Computed values

Q: What does PBEsol (partly with r2SCAN force constants) + T-matrix and Boltzmann transport give for Mn on Zn's site in wurtzite ZnO [P63mc] (charge +1, 4 unpaired electrons, no free-carrier scattering, 1e20 defects/cm³) (remark: the same calculation in r2SCAN missed its lab check on dopants that give free carriers; the defect's scattering is probably a little low; leaves out scattering by the defect's spin or reorientation; from a small supercell, whose images affect the defect strongly; sensitive to a small gap between the defect's levels)?
A: The mean phonon-defect scattering rate (1.5 THz) is 5.0 ns⁻¹, the mean phonon-defect scattering rate (2 THz) is 43 ns⁻¹, the mean phonon-defect scattering rate (3 THz) is 29 ns⁻¹ and the mean phonon-defect scattering rate (4 THz) is 30 ns⁻¹.

Q: What does PBEsol (partly with r2SCAN force constants) + T-matrix and Boltzmann transport give for Al at an interstitial site (Alᵢ) in tetragonal germanium dioxide (1E20 defects/cc, defect charge +3, free-carrier scattering off) (remark: the same calculation in r2SCAN missed its lab check on dopants that give free carriers; the defect's scattering is probably a little low)?
A: The mean phonon-defect scattering rate (1.5 THz) is 4.4 ns⁻¹, the mean phonon-defect scattering rate (2 THz) is 15 ns⁻¹, the mean phonon-defect scattering rate (3 THz) is 94 ns⁻¹, the mean phonon-defect scattering rate (4 THz) is 250 ns⁻¹, the mean phonon-defect scattering rate (6 THz) is 150 ns⁻¹ and the mean phonon-defect scattering rate (8 THz) is 160 ns⁻¹.

Task: estimate the r2SCAN + T-matrix and Boltzmann transport result for Ta on Ga's site in zinc-blende GaAs [F-43m] (charge +2, no free-carrier scattering, 1e20 defects/cm³) (remark: this method missed its lab check on dopants that give free carriers; the defect's scattering is probably a little low).
Answer: mean phonon-defect scattering rate (0.5 THz) 0.086 ns⁻¹, mean phonon-defect scattering rate (1 THz) 2.0 ns⁻¹, mean phonon-defect scattering rate (1.5 THz) 25 ns⁻¹, mean phonon-defect scattering rate (2 THz) 92 ns⁻¹, mean phonon-defect scattering rate (3 THz) 53 ns⁻¹ and mean phonon-defect scattering rate (4 THz) 68 ns⁻¹

Q: What does r2SCAN + T-matrix and Boltzmann transport give for Ce on the Zn site (Ce(Zn)) in indium gallium zinc oxide (ZnInGaO₄) [R3m] (ordered model, q = +2, n_def = 1×10²⁰ cm⁻³, without phonon-carrier scattering) (remark: this method missed its lab check on dopants that give free carriers; the defect's scattering is probably a little low; the real, disordered material conducts heat much less well)?
A: The mean phonon-defect scattering rate (0.5 THz) is 0.30 ns⁻¹, the mean phonon-defect scattering rate (1 THz) is 8.1 ns⁻¹, the mean phonon-defect scattering rate (1.5 THz) is 160 ns⁻¹, the mean phonon-defect scattering rate (2 THz) is 190 ns⁻¹, the mean phonon-defect scattering rate (3 THz) is 79 ns⁻¹ and the mean phonon-defect scattering rate (4 THz) is 67 ns⁻¹.